First-principles data

SiH₃SiH₂ adsorbed on Si-precovered Rh(211) with 3.7 Si atoms per nm², cell cross-section 1.07 nm^2 / rev-vdW-DF2 (remark: a bond is so stretched that an adsorbate may be little more than its pieces; a pose with a barely broken bond is lower; an adsorbed state may be short-lived) / shortest Si-Rh distance (adsorbate Si, surface Rh): 2.29 Å / shortest H-Rh distance (adsorbate H, surface Rh): 1.64 Å / length of the longest Si-H bond within the adsorbed species: 1.86 Å / d(Si–Si) in the adsorbate: 2.35 Å